With PW91, we obtain for the (001) clinoenstatite-type MgGeO3 surface (5.1 Å thin film) an ionization energy of 6.21 eV.

Calculations on a two-dimensional structure of ordered CrSiTe0.5S2.5 with rSCAN (remark: not the ground state; doubtful: it includes the strain energy of another functional's geometry) yield an E_mix (reference: CrSiTe3 and CrSiS3 sheets of the same type) of 18.05 meV/atom.

Calculations on ordered Zn0.25Cd0.75SeO3 (P-1) with LDA yield a calculated E_gap of 3.04 eV.

Calculations on the (100) ordered Zr0.6Ti0.4N surface (C2/m) (10.6 Å thin film) with PBEsol yield a workfunction of 2.96 eV.

Calculations on the (110) HfNbC2 surface (P4/mmm) (9.1 Å thin film) with LDA yield a density of states within about 0.2 eV of the Fermi energy of 0.238 states/eV per atom.

With PBE, we obtain for ordered Sc0.5Al0.5N (P3m1) a unit cell dimension a of 3.331 Å and a lattice parameter c of 20.94 Å.

With PET-MAD-S 1.6 (machine-learned potential), we obtain for Ga2AlSb3 (P3m1) a mean atomic volume of 29.1 Å³ per atom.

Calculations on Y2ScGaAlN5 (Cm) with PET-OMAD-S (machine-learned potential) yield a highest phonon frequency at q = 0 for the cell used in the calculation of 649.6 cm-1.